First-principles data

Compound  Symmetry  Theory  ΔEf [eV atom⁻¹]
RbMgAlP2  P2/m  HSE06  -0.7